Calculated properties

Q: What does r²SCAN give for an O atom (bonded to 1 Ga and 2 Zn; 3.48 Å from the defect) at interstitial H (charge -1; as a hydroxyl; nearest metals Zn at 2.4 Å, In at 2.5 Å, In at 2.5 Å, In at 2.6 Å and Ga at 2.9 Å) in low-density a-InGaZnO4 model with ρ = 5.53 g·cm⁻³ (remark: not checked against measurements; a learned potential made the glass; it may ionize in a larger cell; metals trap two of the electrons, and in HSE06 such forms are almost never as stable as charge +1; without the cell's charged background, about 0.2 eV higher per unit of positive charge; with the core hole its sign may differ)?
A: The initial-state ΔBE(O 1s) vs. the O mean in the defect-free film is -0.05 eV and the ΔEB(O 1s, initial state) with respect to the same site in the defect-free cell is -0.04 eV.